## C<sub>2</sub>H<sub>6</sub>N<sub>10</sub>O<sub>2</sub> in P-1, +2% isotropic strain within the (001) plane
B1WC results
calculated smallest direct gap: 4.738 eV

## silver tetraiodozincate (Ag<sub>2</sub>ZnI<sub>4</sub>) in Aem2
r²SCAN results
calculated smallest direct gap: 1.866 eV

## C<sub>8</sub>H<sub>8</sub>O<sub>2</sub>Te<sub>2</sub> in P-1, +1% isotropic strain within the (001) plane
r2SCAN+D3(BJ) results
calculated smallest direct gap: 0.604 eV

## SnZnS2 in P63mc, on the lattice of SnZnSe2
r2SCAN+rVV10 results
calculated smallest direct gap: 1.531 eV

## Rb<sub>3</sub>AgNa<sub>2</sub>Li<sub>2</sub>Te<sub>4</sub> in Fmm2
HSE results
calculated smallest direct gap: 1.719 eV
hole mass (harmonic mean over directions): 0.684 m_e

## Ag<sub>2</sub>BiScSe<sub>4</sub> in Amm2
HSE results
calculated smallest direct gap: 1.502 eV
median energy of the optical transitions: 4.200 eV

## CuAgIn<sub>2</sub>S<sub>3</sub>Te in Cm
HSE results
calculated smallest direct gap: 0.893 eV
hole mass (harmonic mean over directions): 0.338 m_e

## KIrTe<sub>2</sub> in P-3m1
HSE results
calculated smallest direct gap: 1.855 eV
shear modulus (Hill average): 30.24 GPa
Young's modulus (Hill average): 75.75 GPa
elastic constant C11: 121.1 GPa
elastic constant C12: 37.90 GPa
elastic constant C13: 26.33 GPa